DFT results

A (100)-oriented surface of As4Ga3In2Sb [#119] (6.3 Å film) was studied in r2SCAN meta-GGA, where its calculated E_gap equals 0.0 eV.
Within HSE06 hybrid DFT, a (10-11)-oriented surface of μ-phase Ni7Ta6 (4.1 Å film) is found to have a calculated E_gap of 0.0 eV.
Within AK13, Pt2Te2Se3S5 [P1] is found to have a calculated E_gap of 0.7 eV.
Within SG4, Y3CuZn2 intermetallic [#123] is found to have a calculated E_gap of 0.0 eV.